Calculated properties

amorphous In-Ga oxide (In:Ga = 1:2), In atom (neighbours O at 2.04, 2.09, 2.17, 2.17 and 2.25 Å; nearest metal Ga at 3.14 Å; 4.07 Å from the defect) at interstitial H (charge 0; as H on metal; nearest metals Ga at 2.0 Å, Ga at 2.7 Å, Ga at 2.8 Å, Ga at 3.0 Å and Ga at 3.1 Å)
functional: HSE06 on r²SCAN geometries
remark: a learned potential made the glass; this form is never the stable one in HSE06
atomic s spin population ρs in the PAW sphere: 0.002 electrons
p spin population ρp inside the atom's PAW sphere: 0.001 electrons
d-projected spin population within the atomic PAW sphere: 0.001 electrons

a-InGaO (In:Ga = 1:1), Ga atom (neighbours O at 1.81, 1.82 and 1.83 Å; nearest metal Ga at 2.71 Å; 1.75 Å from the defect) at an O vacancy (charge +1; the missing O was bonded to 1 In and 2 Ga; nearest metals Ga at 1.7 Å, Ga at 1.7 Å, In at 2.6 Å, In at 3.6 Å and In at 3.9 Å)
functional: LAK on r²SCAN geometries
remark: a learned potential made the glass; this form is never the stable one in HSE06
atomic s spin population ρs in the PAW sphere: 0.032 electrons
p spin population ρp inside the atom's PAW sphere: 0.070 electrons
d-projected spin population within the atomic PAW sphere: 0.017 electrons

InGaZnO4 in a low-density amorphous state at 5.53 g/cm³, In atom (neighbours O at 2.04, 2.07, 2.15 and 2.16 Å; nearest metal Ga at 3.10 Å; 2.19 Å from the defect) at an O vacancy (charge +1; the missing O was bonded to 2 In and 1 Ga; nearest metals In at 2.0 Å, In at 2.2 Å, Ga at 2.8 Å, Zn at 3.8 Å and Zn at 4.0 Å)
functional: HSE06 on r²SCAN geometries
remark: a learned potential made the glass; this form is never the stable one in HSE06
atomic s spin population ρs in the PAW sphere: 0.026 electrons
p spin population ρp inside the atom's PAW sphere: 0.027 electrons
d-projected spin population within the atomic PAW sphere: 0.012 electrons

In-Ga-Zn oxide (amorphous, 4:2:3 metal atomic ratio), O atom (neighbours Ga at 1.82 Å (which has 3 O), Zn at 1.98 Å (4 O), In at 2.11 Å (5 O); 3.37 Å from the defect) at an O vacancy (charge +1; the missing O was bonded to 1 In, 1 Ga and 1 Zn; nearest metals Ga at 1.9 Å, Zn at 2.3 Å, In at 2.6 Å, Zn at 3.0 Å and In at 3.5 Å)
functional: HSE06 on r²SCAN geometries
remark: a learned potential made the glass; it may ionize in a larger cell; this form is never the stable one in HSE06
atomic s spin population ρs in the PAW sphere: 0.006 electrons
p spin population ρp inside the atom's PAW sphere: 0.054 electrons

In-Ga-Zn oxide (amorphous, 1:3:2 metal atomic ratio), O atom (neighbours Ga at 1.86 Å (which has 5 O), Ga at 1.89 Å (4 O), Zn at 2.02 Å (4 O); 2.46 Å from the defect) at interstitial H (charge 0; as H on metal; nearest metals Zn at 1.8 Å, Ga at 2.4 Å, Ga at 2.6 Å, Ga at 3.1 Å and Ga at 3.3 Å)
functional: DFT-r2SCAN
remark: a learned potential made the glass; this form is never the stable one in HSE06
atomic s spin population ρs in the PAW sphere: 0.004 electrons
p spin population ρp inside the atom's PAW sphere: 0.049 electrons

a-InZnO (In:Zn = 1:3), Zn atom (neighbours O at 1.92, 1.93 and 2.03 Å; H at 1.61 Å; nearest metal Zn at 2.64 Å; 1.61 Å from the defect) at an O vacancy holding two H (charge +1; as two H on metals; the missing O was bonded to 2 In and 2 Zn; nearest metals Zn at 1.8 Å, Zn at 2.4 Å, In at 2.5 Å, In at 2.6 Å and Zn at 2.7 Å)
functional: HSE06 on r²SCAN geometries
remark: a learned potential made the glass; the structure isn't a minimum in HSE06; this form is never the stable one in HSE06
atomic s spin population ρs in the PAW sphere: 0.006 electrons
p spin population ρp inside the atom's PAW sphere: 0.012 electrons
d-projected spin population within the atomic PAW sphere: 0.008 electrons

amorphous-phase In2O3, O atom (neighbours In at 2.08 Å (which has 4 O), In at 2.16 Å (4 O), In at 2.31 Å (7 O), In at 2.34 Å (5 O); 2.4 Å from the defect) at an O vacancy (charge +1; the missing O was bonded to 3 In; nearest metals In at 2.0 Å, In at 2.1 Å, In at 2.5 Å, In at 3.4 Å and In at 3.7 Å)
functional: LAK on r²SCAN geometries
remark: a learned potential made the glass; this form is never the stable one in HSE06
atomic s spin population ρs in the PAW sphere: 0.005 electrons
p spin population ρp inside the atom's PAW sphere: 0.066 electrons

In-Ga-Zn oxide (amorphous, 1:1:2 metal atomic ratio), In atom (neighbours O at 2.05, 2.09, 2.13, 2.17 and 2.21 Å; nearest metal Zn at 3.03 Å; 4.07 Å from the defect) at an O vacancy (charge +1; the missing O was bonded to 3 In and 1 Zn; nearest metals Zn at 1.9 Å, In at 2.1 Å, In at 2.4 Å, In at 2.7 Å and Zn at 3.6 Å)
functional: DFT-r2SCAN
remark: a learned potential made the glass; it may ionize in a larger cell; this form is never the stable one in HSE06
atomic s spin population ρs in the PAW sphere: 0.008 electrons
p spin population ρp inside the atom's PAW sphere: 0.003 electrons
d-projected spin population within the atomic PAW sphere: 0.001 electrons

amorphous Ga-Zn oxide (Ga:Zn = 5:1), O atom (neighbours Ga at 1.79 Å (which has 3 O), Ga at 1.92 Å (5 O), Ga at 2.02 Å (5 O); 3.16 Å from the defect) at an O vacancy holding one H (charge 0; as H on metal; the missing O was bonded to 2 Ga and 1 Zn; nearest metals Ga at 1.8 Å, Ga at 2.0 Å, Zn at 2.4 Å, Ga at 3.1 Å and Ga at 3.1 Å)
functional: LAK on r²SCAN geometries
remark: a learned potential made the glass; this form is never the stable one in HSE06
atomic s spin population ρs in the PAW sphere: 0.005 electrons
p spin population ρp inside the atom's PAW sphere: 0.082 electrons

a-InGaO (In:Ga = 1:5), O atom (neighbours Ga at 1.82 Å (which has 4 O), Ga at 1.87 Å (4 O), Ga at 1.91 Å (3 O); 2.91 Å from the defect) at an O vacancy (charge +1; the missing O was bonded to 4 Ga; nearest metals Ga at 1.9 Å, Ga at 2.1 Å, Ga at 2.4 Å, Ga at 2.4 Å and Ga at 3.2 Å)
functional: HSE06 on r²SCAN geometries
remark: a learned potential made the glass; this form is never the stable one in HSE06
atomic s spin population ρs in the PAW sphere: 0.009 electrons
p spin population ρp inside the atom's PAW sphere: 0.044 electrons

amorphous In-Zn oxide (In:Zn = 2:1), In atom (neighbours O at 2.06, 2.11, 2.12, 2.15 and 2.20 Å; nearest metal In at 3.13 Å; 2.78 Å from the defect) at interstitial H (charge 0; as H on metal; nearest metals Zn at 1.7 Å, Zn at 2.4 Å, In at 2.8 Å, In at 3.1 Å and Zn at 3.2 Å)
functional: LAK on r²SCAN geometries
remark: a learned potential made the glass; the structure isn't a minimum in HSE06; this form is never the stable one in HSE06
atomic s spin population ρs in the PAW sphere: -0.002 electrons
p spin population ρp inside the atom's PAW sphere: -0.002 electrons
d-projected spin population within the atomic PAW sphere: 0.000 electrons

a-InZnO (In:Zn = 1:2), In atom (neighbours O at 2.07, 2.13, 2.14, 2.16 and 2.31 Å; nearest metal Zn at 3.04 Å; 4.37 Å from the defect) at an O vacancy (charge +1; the missing O was bonded to 3 Zn; nearest metals Zn at 1.7 Å, Zn at 1.8 Å, Zn at 2.1 Å, Zn at 2.9 Å and Zn at 3.2 Å)
functional: LAK on r²SCAN geometries
remark: a learned potential made the glass; it may ionize in a larger cell; this form is never the stable one in HSE06
atomic s spin population ρs in the PAW sphere: 0.002 electrons
p spin population ρp inside the atom's PAW sphere: 0.000 electrons
d-projected spin population within the atomic PAW sphere: 0.000 electrons

In-Ga-Zn oxide (amorphous, 1:4:1 metal atomic ratio), O atom (neighbours Ga at 1.84 Å (which has 5 O), Ga at 2.09 Å (4 O), Ga at 2.21 Å (6 O), In at 2.27 Å (5 O); 2.27 Å from the defect) at an O vacancy (charge +1; the missing O was bonded to 3 Ga; nearest metals Ga at 1.8 Å, Ga at 2.0 Å, Ga at 2.2 Å, Ga at 3.1 Å and Zn at 3.1 Å)
functional: HSE06 on r²SCAN geometries
remark: a learned potential made the glass; it may ionize in a larger cell; this form is never the stable one in HSE06
atomic s spin population ρs in the PAW sphere: 0.011 electrons
p spin population ρp inside the atom's PAW sphere: 0.057 electrons

In-Ga-Zn oxide (amorphous, 2:1:1 metal atomic ratio), O atom (neighbours Ga at 1.88 Å (which has 2 O), Zn at 2.04 Å (4 O), Zn at 2.19 Å (5 O), In at 2.29 Å (6 O); 3.13 Å from the defect) at an O vacancy holding one H (charge 0; as H on metal; the missing O was bonded to 1 In, 1 Ga and 1 Zn; nearest metals Zn at 2.0 Å, Ga at 2.2 Å, In at 2.2 Å, Ga at 3.0 Å and Zn at 3.5 Å)
functional: HSE06 on r²SCAN geometries
remark: a learned potential made the glass; the structure isn't a minimum in HSE06; it may ionize in a larger cell; this form is never the stable one in HSE06
atomic s spin population ρs in the PAW sphere: 0.009 electrons
p spin population ρp inside the atom's PAW sphere: 0.092 electrons

a-GaZnO (Ga:Zn = 1:5), O atom (neighbours Ga at 1.85 Å (which has 3 O), Ga at 1.93 Å (5 O), Zn at 2.10 Å (4 O), Zn at 2.20 Å (4 O); 2.34 Å from the defect) at an O vacancy holding one H (charge 0; as H on metal; the missing O was bonded to 1 Ga and 3 Zn; nearest metals Ga at 1.7 Å, Zn at 2.1 Å, Zn at 2.1 Å, Zn at 2.5 Å and Ga at 3.2 Å)
functional: DFT-r2SCAN
remark: a learned potential made the glass; this form is never the stable one in HSE06
atomic s spin population ρs in the PAW sphere: 0.007 electrons
p spin population ρp inside the atom's PAW sphere: 0.066 electrons

a-InZnO (In:Zn = 5:1), O atom (neighbours In at 2.09 Å (which has 5 O), In at 2.17 Å (6 O), In at 2.22 Å (5 O); 3.27 Å from the defect) at an O vacancy (charge +1; the missing O was bonded to 3 In; nearest metals In at 2.3 Å, In at 2.4 Å, In at 2.8 Å, In at 3.0 Å and In at 3.2 Å)
functional: LAK on r²SCAN geometries
remark: a learned potential made the glass; it may ionize in a larger cell; this form is never the stable one in HSE06
atomic s spin population ρs in the PAW sphere: 0.006 electrons
p spin population ρp inside the atom's PAW sphere: 0.054 electrons

In-Ga-Zn oxide (amorphous, 1:3:6 metal atomic ratio), In atom (neighbours O at 2.06, 2.10, 2.11, 2.27 and 2.27 Å; nearest metal Zn at 3.03 Å; 2.48 Å from the defect) at an O vacancy (charge +1; the missing O was bonded to 3 In and 1 Zn; nearest metals In at 2.3 Å, Zn at 2.5 Å, In at 2.5 Å, In at 2.6 Å and In at 3.0 Å)
functional: DFT-r2SCAN
remark: a learned potential made the glass; it may ionize in a larger cell; this form is never the stable one in HSE06
atomic s spin population ρs in the PAW sphere: 0.004 electrons
p spin population ρp inside the atom's PAW sphere: 0.000 electrons
d-projected spin population within the atomic PAW sphere: 0.000 electrons

amorphous In-Ga oxide (In:Ga = 2:1), In atom (neighbours O at 2.00, 2.07, 2.12, 2.15, 2.34 and 2.45 Å; nearest metal In at 2.96 Å; 5.21 Å from the defect) at an O vacancy (charge +1; the missing O was bonded to 2 In and 1 Ga; nearest metals Ga at 1.8 Å, In at 2.2 Å, In at 2.6 Å, In at 3.2 Å and In at 3.4 Å)
functional: DFT-r2SCAN
remark: a learned potential made the glass; it may ionize in a larger cell; this form is never the stable one in HSE06
atomic s spin population ρs in the PAW sphere: 0.004 electrons
p spin population ρp inside the atom's PAW sphere: 0.002 electrons
d-projected spin population within the atomic PAW sphere: 0.001 electrons

amorphous-phase Ga2O3, O atom (neighbours Ga at 1.79 Å (which has 3 O), Ga at 1.90 Å (5 O), Ga at 2.21 Å (5 O); 2.64 Å from the defect) at an O vacancy holding one H (charge 0; as H on metal; the missing O was bonded to 3 Ga; nearest metals Ga at 1.1 Å, Ga at 1.8 Å, Ga at 3.0 Å, Ga at 3.5 Å and Ga at 3.7 Å)
functional: LAK on r²SCAN geometries
remark: a learned potential made the glass; this form is never the stable one in HSE06
atomic s spin population ρs in the PAW sphere: 0.005 electrons
p spin population ρp inside the atom's PAW sphere: 0.094 electrons

amorphous In-Ga-Zn oxide (In:Ga:Zn = 4:1:1), In atom (neighbours O at 2.07, 2.11, 2.13, 2.17, 2.19 and 2.47 Å; nearest metal In at 3.23 Å; 5.08 Å from the defect) at an O vacancy holding one H (charge 0; as H on metal; the missing O was bonded to 3 In and 1 Zn; nearest metals In at 1.9 Å, Ga at 1.9 Å, In at 2.5 Å, In at 3.0 Å and Zn at 3.0 Å)
functional: DFT-r2SCAN
remark: a learned potential made the glass; the structure isn't a minimum in HSE06; it may ionize in a larger cell; this form is never the stable one in HSE06
atomic s spin population ρs in the PAW sphere: 0.001 electrons
p spin population ρp inside the atom's PAW sphere: 0.000 electrons
d-projected spin population within the atomic PAW sphere: 0.000 electrons

a-InGaO (In:Ga = 3:1), In atom (neighbours O at 2.10, 2.13, 2.14, 2.27, 2.28 and 2.29 Å; nearest metal In at 3.12 Å; 4.3 Å from the defect) at an O vacancy (charge +1; the missing O was bonded to 1 In and 2 Ga; nearest metals Ga at 1.7 Å, Ga at 2.2 Å, In at 2.2 Å, In at 3.2 Å and Ga at 3.2 Å)
functional: LAK on r²SCAN geometries
remark: a learned potential made the glass; this form is never the stable one in HSE06
atomic s spin population ρs in the PAW sphere: 0.003 electrons
p spin population ρp inside the atom's PAW sphere: 0.003 electrons
d-projected spin population within the atomic PAW sphere: 0.001 electrons

In-Ga-Zn oxide (amorphous, 2:1:3 metal atomic ratio), O atom (neighbours Ga at 1.78 Å (which has 3 O), Zn at 2.08 Å (4 O), In at 2.15 Å (5 O); 3.0 Å from the defect) at an O vacancy (charge +1; the missing O was bonded to 2 In, 1 Ga and 1 Zn; nearest metals In at 2.4 Å, In at 2.4 Å, Zn at 2.5 Å, Ga at 2.7 Å and Ga at 3.2 Å)
functional: DFT-r2SCAN
remark: a learned potential made the glass; it may ionize in a larger cell; this form is never the stable one in HSE06
atomic s spin population ρs in the PAW sphere: 0.005 electrons
p spin population ρp inside the atom's PAW sphere: 0.060 electrons

In-Ga-Zn oxide (amorphous, 1:1:4 metal atomic ratio), In atom (neighbours O at 2.16, 2.17, 2.20, 2.20, 2.21 and 2.35 Å; nearest metal Ga at 3.01 Å; 4.17 Å from the defect) at an O vacancy (charge +1; the missing O was bonded to 1 In and 3 Zn; nearest metals Zn at 1.7 Å, Zn at 1.9 Å, In at 2.1 Å, Zn at 2.5 Å and Ga at 3.6 Å)
functional: HSE06 on r²SCAN geometries
remark: a learned potential made the glass; it may ionize in a larger cell; this form is never the stable one in HSE06
atomic s spin population ρs in the PAW sphere: 0.001 electrons
p spin population ρp inside the atom's PAW sphere: 0.000 electrons
d-projected spin population within the atomic PAW sphere: 0.000 electrons

a-GaZnO (Ga:Zn = 2:1), Zn atom (neighbours O at 1.90, 1.97, 1.98 and 2.01 Å; nearest metal Ga at 3.07 Å; 4.41 Å from the defect) at an O vacancy (charge +1; the missing O was bonded to 2 Ga and 1 Zn; nearest metals Ga at 1.6 Å, Zn at 2.0 Å, Ga at 2.5 Å, Zn at 2.9 Å and Ga at 3.1 Å)
functional: DFT-r2SCAN
remark: a learned potential made the glass; this form is never the stable one in HSE06
atomic s spin population ρs in the PAW sphere: 0.003 electrons
p spin population ρp inside the atom's PAW sphere: 0.002 electrons
d-projected spin population within the atomic PAW sphere: 0.001 electrons

In-Ga-Zn oxide (amorphous, 1:2:1 metal atomic ratio), In atom (neighbours O at 2.09, 2.09, 2.11, 2.19 and 2.24 Å; nearest metal Zn at 3.09 Å; 2.74 Å from the defect) at interstitial H (charge 0; as unbonded H; nearest metals Zn at 2.3 Å, Ga at 2.5 Å, Zn at 2.7 Å, Ga at 2.7 Å and In at 2.7 Å)
functional: DFT-r2SCAN
remark: a learned potential made the glass; this form is never the stable one in HSE06
atomic s spin population ρs in the PAW sphere: -0.003 electrons
p spin population ρp inside the atom's PAW sphere: -0.003 electrons
d-projected spin population within the atomic PAW sphere: 0.000 electrons